{"compound": "monoclinic Bi2Sb2Se3Te3", "space_group": "Cm", "system": "two-dimensional crystal, 1 ML", "method": "PBE+D3(BJ)", "mean distance to the nearest neighbour [Å]": 2.912, "height between the outermost atoms [Å]": 7.394, "lattice constant a [Å]": 4.175, "lattice constant b [Å]": 7.232}
{"compound": "tetragonal CoCu2", "space_group": "I4/mmm", "system": "(100) facet, 6.1 Å thick", "method": "DFT (PBEsol)", "mean distance to the nearest neighbour [Å]": 2.388, "distance between the film's outermost nuclei [Å]": 4.842, "shortest distance between two atoms [Å]": 2.248}